Computed values

## YHSe in No. 187
DFT (r2SCAN) results
cell volume per atom: 16.7 Å³/atom

## LiFe₂O₃ in No. 4
DFT (r2SCAN) results
cell volume per atom: 11.0 Å³/atom

## Ba₄CoNbO₈ in No. 65
r2SCAN+U results
cell volume per atom: 15.8 Å³/atom

## Bi₃Ga₂Te₃Cl₉ in No. 156
r2SCAN+D4 results
calculated electronic band gap: 0.53 eV

## BaCdBi₂ in No. 139
DFT (r2SCAN) results
cell volume per atom: 34.4 Å³/atom

## Ag₂InTaS₄ in No. 121
r2SCAN+rVV10 results
net magnetization: 0.00 μB/atom

## PaN₂ in No. 12
DFT (r2SCAN) results
ΔEf: -1.63 eV atom⁻¹

## ReCoGa₄ in No. 22
DFT (r2SCAN) results
net magnetization: 0.00 μB/atom